Ir2Cu3Ni3 (P2/m), 1 + 1 superlattice by PET-OMat-S (machine-learned potential) => GH 89.94 GPa, aggregate Young's modulus Y (VRH) 235.1 GPa, Poisson's ratio (Hill) 0.307, isotropic aggregate VP 5.062 km/s, transverse wave speed cT in a polycrystalline solid 2.671 km/s, Debye characteristic temperature from elastic data 384.4 K
CoNi4 (I4/m, #87) by SevenNet-l3i5 (machine-learned potential) => GH 96.88 GPa, aggregate Young's modulus Y (VRH) 253.7 GPa, C11 328.0 GPa, C12 154.9 GPa, C13 184.9 GPa, C33 291.0 GPa
CoNiSi2Ge2 (P4/mmm), 2 + 2 superlattice by PET-OMat-S (machine-learned potential) => GH 41.33 GPa, aggregate Young's modulus Y (VRH) 112.5 GPa, C11 194.3 GPa, C12 102.8 GPa, C13 108.3 GPa, C33 184.8 GPa
Ga4InAlP6 (P3m1, #156), superlattice, 1/1 stacking by MACE-MPA-0 (machine-learned potential) => GH 39.57 GPa, aggregate Young's modulus Y (VRH) 101.8 GPa, C11 137.4 GPa, C12 53.08 GPa, C13 45.82 GPa, C33 148.6 GPa